| formula | space group | case | functional | remark | result | experiment |
|---|---|---|---|---|---|---|
| Sc3Si2 | P4/mbm | Ni substituting for Si, 1 in 12 | DFT (LDA) | doubtful: it includes the strain energy of another functional's geometry | substitution energy 1.11 eV | - |
| R-niobium(V) oxide | C2/m, No. 12 | - | MACE-MPA-0 (machine-learned potential) | - | formation energy -2.74 eV per atom | Nb2O5 (phase not stated): formation enthalpy = -1900 kJ/mol (298 K) |